amorphous SiO2 with 4.1 OH per nm², reaction O-H* + O-Cu(acac)* → (O)2Cu* + Hacac (later ligand exchange; following O-H* + Cu(acac)2 → O-Cu(acac)* + Hacac; the grafted Cu is bonded to one O and one OH of the surface), 1.45 nm² cell by transition-state theory on RPBE//r2SCAN+rVV10 (remark: r2SCAN+rVV10 missed its lab check on barriers; may be largely strain; one patch of a glass that a learned potential made; the products lie above the transition state) → log10 of k in 1/s for the activated step at a temperature of 100 °C 2.2, log10 of k in 1/s for the activated step at a temperature of 200 °C 4.2, log10 of k in 1/s for the activated step at a temperature of 300 °C 5.6, log10 of k in 1/s for the activated step at a temperature of 400 °C 6.5
otherwise bare Ge(001)-(2×1), reaction PH* → P* + H* (decomposition of an adsorbed fragment; the group's H moves to a surface Ge atom that is two bonds from its site) bridging the two atoms of one dimer (Ge and Ge), surface supercell of 2.56 nm² by transition-state theory on RPBE//r2SCAN+rVV10 (remark: r2SCAN+rVV10 missed its lab check on barriers; other bonds change too; the surface rearranged as it relaxed) → log10 of k in 1/s for the activated step at a temperature of 300 °C 4.2, log10 of k in 1/s for the activated step at a temperature of 400 °C 5.5, log10 of k in 1/s for the activated step at a temperature of 500 °C 6.5
β-Si$_3$N$_4$(0001), surface coverage 6.0 NH$_2$ nm⁻² and 6.0 NH nm⁻², reaction Ni(CO)4 → Ni(CO)3* + CO (neutral ligand's displacement), surface supercell of 1.50 nm² by transition-state theory on HSE06-D3(BJ)//r2SCAN+rVV10 (remark: not checked against measurements) → log10 of the rate coefficient in s⁻¹ for crossing the barrier out of the adsorbed state at 300 °C 5.7, log10 of the rate coefficient in s⁻¹ for crossing the barrier out of the adsorbed state at 400 °C 7.0
hydroxylated α-Al$_2$O$_3$(0001) with 15.3 bridging OH per nm², reaction O-H* + Pt(MeCp)Me3 → O-Pt(MeCp)Me2* + CH4 (first ligand exchange), simulation cell of area 1.37 nm² by transition-state theory on rev-vdW-DF2//r2SCAN+rVV10 (remark: r2SCAN+rVV10 missed its lab check on barriers) → common logarithm of the rate coefficient in s⁻¹ for reaction from the adsorbed state at T = 100 °C -14.7, common logarithm of the rate coefficient in s⁻¹ for reaction from the adsorbed state at T = 200 °C -9.0, common logarithm of the rate coefficient in s⁻¹ for reaction from the adsorbed state at T = 300 °C -5.3, common logarithm of the rate coefficient in s⁻¹ for reaction from the adsorbed state at T = 400 °C -2.7
H-saturated Si(001)-(2×1) surface, reaction GeH3SiH3(g) + H* → GeH3* + SiH4(g) (exchange with a surface group; the molecule's Ge atom gives one of its own H atoms to the leaving group, and takes the surface's) at a surface Si atom, simulation cell of area 2.36 nm² by transition-state theory on HSE06-D3(BJ)//r2SCAN+rVV10 with a ωB97M-V cluster correction (remark: not checked against measurements) → common logarithm of the rate coefficient in s⁻¹ for reaction from the adsorbed state at T = 800 °C 5.3, common logarithm of the rate coefficient in s⁻¹ for reaction from the adsorbed state at T = 1000 °C 6.5
hydroxylated monoclinic HfO$_2$(-111) surface bearing 2.3 terminal OH and 2.3 bridging OH per nm², reaction OH* + N2H4 → NHNH2* + H2O (surface group's replacement), simulation cell of area 1.31 nm² by transition-state theory on HSE06-D3(BJ)//r2SCAN+rVV10 (remark: not checked against measurements; the barrier may be largely the molecule's release from another site; the products lie above the transition state) → common logarithm of the rate coefficient in s⁻¹ for reaction from the adsorbed state at T = 100 °C 0.8, common logarithm of the rate coefficient in s⁻¹ for reaction from the adsorbed state at T = 200 °C 3.3, common logarithm of the rate coefficient in s⁻¹ for reaction from the adsorbed state at T = 300 °C 4.9, common logarithm of the rate coefficient in s⁻¹ for reaction from the adsorbed state at T = 400 °C 6.0
clean InN(10-10) surface, reaction GaCl3(g) → GaCl2* + Cl* (dissociative adsorption; GaCl2 goes to the In atom and Cl to the N atom) at two top atoms that face each other across a trough (bare In and bare N), surface supercell of 1.61 nm² by transition-state theory on r2SCAN+rVV10 (remark: this method missed its lab check on barriers; a carrier lies partly on the slab's underside) → log10 of the rate coefficient in s⁻¹ for crossing the barrier out of the adsorbed state at 400 °C -5.0, log10 of the rate coefficient in s⁻¹ for crossing the barrier out of the adsorbed state at 550 °C -1.6, log10 of the rate coefficient in s⁻¹ for crossing the barrier out of the adsorbed state at 700 °C 0.7